DFT results

According to DFT-r2SCAN, La3PtO7 (space group Cmcm) has a Pt local moment of 0.31 μ_B.

According to r2SCAN+rVV10 shifted to the HSE06 gap, PbCdGe2Cl8 (space group P-1, No. 2) has a RI at 589 nm (vibration direction 33° from a) of 2.05, a n at 589 nm along the indicatrix axis 36° from the crystallographic c axis of 2.11 and an index of refraction at 46° to the b-axis for a wavelength of 589 nm of 2.13.

According to DFT-r2SCAN, RuAsO4 (space group I41md) has a mean atomic volume of 10.1 Å3/atom.

According to DFT-r2SCAN, Ti5Ru6In (space group Immm) has a PDOS(EF) of titanium 3d orbitals per eV per atom of Ti of 0.20, a PDOS(EF) of ruthenium 4d orbitals per eV per atom of Ru of 0.15, a PDOS(EF) of indium 5s orbitals per eV per atom of In of 0.039 and a PDOS(EF) of indium 5p orbitals per eV per atom of In of 0.26.

At the r2SCAN+U+rVV10 level, aplowite CoSO4·4H2O shows a calculated electronic band gap of 3.98 eV.

According to r2SCAN+U, CoFeAlO4 (space group P4122, No. 91) has an n-type DOS effective mass of 5.5 m_e, an effective conduction band density of states (300 K) of 3.2e+20 cm⁻³, a splitting between the lowest CB and the next like-spin CB of 0.07 eV, an opposite-spin CB edge relative to the overall CB minimum of 1.69 eV, an effective hole mass of 2.4 m_e and a DOS effective mass m*_DOS (holes) of 2.9 m_e.

At the DFT-r2SCAN level, YMg5 (space group P6/mmm, No. 191) shows a ρλ product along the least favorable axis of 18.5 ×10⁻¹⁶ Ω m².

At the r2SCAN+rVV10 level, CuNb2Se4S2 (space group C2/m, No. 12) (remark: metallic, and in good metals electrons carry most of the heat) shows a ratio of bulk to shear moduli (K/G) of 2.09, a longitudinal wave speed cL of 3.50 km s⁻¹, a transverse speed of sound of 1.89 km s⁻¹, an average sound velocity of 2.11 km s⁻¹, a θ_Debye of 228 K and a κL,min of 0.53 W/m·K.

At the r2SCAN+rVV10 level, LaYBiI2 (space group P3m1) shows a mean atomic volume of 37.6 Å3/atom.

At the GW (G0W0@r2SCAN) level, KLaPdO3 (space group C2/m) shows a calculated electronic band gap of 2.23 eV.

At the DFT-HSE06 level, Bi2InCrO6 (space group P21/c, No. 14) shows a calculated Eg (direct) of 2.81 eV and a calculated Eg (with SOC) of 2.61 eV.

According to DFT-r2SCAN, marcasite-type RuSb2 has an incompressibility of 126 GPa.